DFT results

- TiZrLi$_4$O$_6$ (C2, no. 5): GW (G0W0@PBE) calculated bandgap 4.89 eV
- Pd$_3$P$_2$S$_8$ (P$\bar{3}$m1, no. 164), two-dimensional (2D) nanosheet, 2-layer slab: PBE+D3(BJ) E$_{vac}$ − E$_{CBM}$ 4.68 eV
- Nb$_2$VTaO$_{10}$ (Cm, no. 8): DFT-r2SCAN average distance d$_{avg}$ from Ta to the 6 nearest atoms 1.975 Å, average distance d$_{avg}$ from V to the 6 nearest atoms 1.928 Å
- TlSe-type TlInTe$_2$(101) surface, 8.1-Å-thick slab: SevenNet-0 (machine-learned potential) (remark: doubtful: the cells may differ in a second way, such as a distortion that only some of them made, so their differences needn't come from the stated change) γ$_{surf}$ -0.27 J/m^2
- NbTiN2 (P3m1), (11-20) surface, 6.4 Å film: PET-MAD-S 1.6 (machine-learned potential) γ$_{surf}$ 1.66 J/m^2
- B1 MgO(001) surface, 4.2-Å-thick slab: DFT-PBEsol nearest-neighbor distance averaged over all atoms 2.106 Å, film thickness t from the outermost nuclear positions 2.167 Å, min. internuclear distance 2.106 Å
- Mo$_3$S$_4$Se$_2$ (Cm, no. 8), two-dimensional (2D) nanosheet, 2-layer slab: DFT (LDA) (remark: doubtful) E$_{vac}$ − E$_{CBM}$ 4.00 eV
- NiSi, (001) thin film, thickness: approx. 11 Å: DFT-PBEsol density of electronic states g(E) within roughly 0.2 eV on either side of the Fermi level 0.371 states/eV per atom